Computed values

Compound & Symmetry & Theory & Remark & Calculated Eg [eV] & experimental value \\
\hline
Li2HfCl6 & R-3 & HSE06 & - & 5.5 & - \\
garnet Li3Y3Te2O12 & - & HSE06 & - & 5.4 & - \\
CsBa3Cu3P3 & R3m & r²SCAN+rVV10 & - & 0.0 & - \\
NaReO3 & Pm-3m & GGA-PBEsol & - & 0.0 & - \\
MgSO4 & Cmcm & r²SCAN0 & - & 9.2 & - \\
NdCoSi & P4/nmm & r²SCAN & 4f levels left out & 0.0 & - \\
MgInAsTe & P3m1 & HSE06 & - & 0.6 & - \\
MgSe & P63/mmc & rev-vdW-DF2 & - & 1.9 & MgSe (zincblende, F-43m): band gap 4.0 eV \\
NaLi2Gd2AlSi2O8F4 & Ibca & HSE06 & - & 6.2 & - \\
CuTiVO6 & P21 & r²SCAN & - & 0.2 & - \\
HgGa4As4Se & R3m & HSE06 & - & 1.0 & - \\
K4NaInS4 & I222 & HSE06 & - & 3.5 & - \\
RbHfTa16Bi2 & P4mm & r²SCAN & - & 0.0 & - \\
TlSe-type InGaSe2 & I4/mcm & HSE06 & - & 0.1 & - \\
SrCaCdF6 & Imm2 & HSE06 & - & 7.1 & - \\
CuO2 & Pbca & HSE06 & - & 2.9 & - \\
CmHf6TaO16 & P1 & r²SCAN & - & 3.4 & - \\
Ti2GeSeS4 & P21/m & HSE06 & - & 0.0 & - \\
Ra2Pa2O7 & Cmcm & HSE06 & - & 4.3 & - \\
GdSiBO5 & P21/c & HSE06 & - & 7.1 & - \\
La8Ga15SbO36 & Cm & r²SCANh & - & 2.8 & - \\
MgHf2O5 & Cmcm & HSE06 & - & 6.5 & - \\
TiNi12Zn3 & Im-3m & r²SCAN & - & 0.0 & - \\
Cu15ZnB16PSe31 & P1 & r²SCANh & - & 2.0 & - \\
Li23Zr12N23 & R3 & HSE06 & - & 1.9 & - \\
MgFeAl2Cr2O8 & Imm2 & r²SCAN & - & 0.9 & - \\
Cu4TeS & C2221 & HSE06 & - & 1.0 & - \\
GaB26As27 & F-43m & r²SCAN & - & 1.3 & - \\
(NH4)3CuAl4(NH3)F16 & P1 & HSE06 & - & 5.0 & - \\
PdSiSe3 & Pnnm & G0W0 with spin-orbit coupling & - & 1.4 & - \\
PbTiSnO6 & P42nm & r²SCAN+rVV10 & - & 1.8 & - \\
ZnHfN2 & P3m1 & an optimally tuned hybrid with spin-orbit coupling & - & 3.3 & - \\